Simulation summary

We ran DFT-r2SCAN on NaInSb (P-3m1, trigonal) and found that its mass density is 4.55 g cm⁻³, its formation energy with respect to competing phases is 36 meV per atom, its crystal binding energy relative to isolated atoms is 2.38 eV/atom and its total density of states (TDOS) at E$_F$ is 0.01 per eV per atom. We ran DFT-r2SCAN on a neutral Cu monovacancy in Ba$_2$Pt$_5$Cu$_5$ (Pmmm, orthorhombic) and found that its ΔM$_{tot}$ per vacancy is 0.00 μ_B. We ran DFT-r2SCAN on the ordered Cd$_{0.75}$Zn$_{0.25}$Se (3 3 1) surface (P-43m, cubic) and found that its surface energy is 0.49 J m-2. When silicon monotelluride (SiTe) (C2/m, monoclinic) is calculated with r²SCAN+rVV10, the volume is 31.1 Å3/atom.